Formula & Space group & System & Functional & Remark & Result \\
\hline
CsHI$_2$ & I4/mcm, tetragonal & uniaxial strain ε = -1.5% along [100] & RS-DDH & - & theoretical band gap 5.91 eV \\
Ga7AlTeSe7 & P3m1 & - & DFT (LDA) & doubtful: it includes the strain energy of another functional's geometry & formation energy -0.53 eV/atom \\
lanthanum niobium phosphide LaNbP$_2$ & R$\bar{3}$m, rhombohedral & - & DFT-PBEsol & - & density 6.103 g/cm³; mean distance to the nearest neighbour 2.644 Å; lattice constant a 3.795 Å; lattice constant c 19.22 Å; mean distance from the Nb site to its 6 nearest neighbours 2.566 Å \\
Fe-Co-Ni compound Fe$_3$Co$_3$Ni$_4$ & P3m1, trigonal & - & DFT-PBEsol & - & lattice constant a 2.459 Å; lattice constant c 20.23 Å; density 9.079 g/cm³; mean distance to the nearest neighbour 2.448 Å \\
YSc2Se3 & P-3m1 & - & MACE-MPA-0 (machine-learned potential) & - & lowest optical phonon at the zone centre (negative if imaginary) 84.46 cm⁻¹ \\
cesium indium chloride Cs$_2$InCl$_5$ & P4/mmm, tetragonal & - & MN12-SX & - & theoretical smallest direct gap 3.826 eV \\
Ti2ZnO & Cmcm & - & DFT-PBEsol & - & volume 12.3 Å³/atom \\
LiSbSe$_2$ & R$\bar{3}$m, rhombohedral & keeping the InSbSe$_2$ lattice & DFT-PBEsol & - & bulk modulus 19 GPa \\
AgAlSe$_2$O$_8$ & C2/m, monoclinic & under 4 GPa pressure & hybrid DFT (HSE06) & doubtful & hole mass (harmonic mean over directions) 4.165 m_e \\
Ti2Mn2VFeAl2 & P-4m2 & - & PBEsol+SOC & doubtful & net magnetic moment 0.65 μB/atom \\
Ta-In compound Ta$_7$In & Cmmm, orthorhombic & - & DFT-PBEsol & - & density of states within about 0.2 eV of the Fermi level 0.771 states/eV per atom \\
Ge$_8$Si$_7$C & R3m, rhombohedral & - & PET-OMat-S (machine-learned potential) & - & formation energy 0.18 eV/atom \\